At the LDA level, monoclinic Cs₂AuCuSe₂ [C2/m, monoclinic] shows a volume of 34.8 Å³ per atom.